First-principles data

amorphous SiO₂ surface with an OH density of 4.1 nm⁻², reaction [C4H9O3P]H* + HfCp2Me2 → [C4H9O3P]Hf(C5H5)2Me* + CH4 (HfCp2Me2 = bis(cyclopentadienyl)dimethylhafnium) at a full inhibitor layer of butylphosphonic acid (bound by BuPO3H2 + OH* → PC4H10O3* + H2O; 3.4 per nm²), less one molecule per cell,, cell footprint 1.45 nm²
functional: r²SCAN+rVV10
remark: not checked against measurements; one patch of a glass that a learned potential made; the slab has a lower form
transition-state level, with the zero of energy at the separated reactants: -0.14 eV
E_a from the adsorbed state: 0.66 eV
final-state energy with products adsorbed, relative to reactants at infinite separation: -2.87 eV
ΔE, separated reactants → separated products: -2.59 eV